Calculated properties

HfSe3 on GeBi2Te4
functional: r²SCAN+rVV10 with HSE06 band edges
conduction-band edge of HfSe3 above that of GeBi2Te4: 0.0511 eV

2D heterostructure HfSSe/MoTeSe
functional: r²SCAN+rVV10 with HSE06 band edges
conduction-band edge of HfSSe above that of MoTeSe: -0.585 eV